* Ir(111) surface with a 1/4 ML (2×2) oxygen overlayer in fcc hollow sites, surface Ir atom (bonded to 9 Ir, and to Cl of the adsorbate; 1.2 Å below the adsorbate-free surface's top heavy atom; one of 3 alike) beside reacted SOCl2 (split into ClOS (on Ir and O) and Cl (on Ir)), coverage 0.98 per nm²: RPBE ΔSCF on r2SCAN+rVV10 geometries (remark: other products may be lower) core-level Ir 4f7/2 binding energy (from the Fermi level, calibrated to one measured line) 60.58 eV, core-level Ir 4f7/2 binding-energy shift (relative to the substrate's own line) -0.23 eV